DFT results

compound, space group, method, modulus of the manganese nuclear quadrupole coupling e²Qq/h [MHz], frequency of the uppermost Mn NQR line [MHz]
ZnMnF5, P21/c, r2SCAN+U, 42.4, 12.6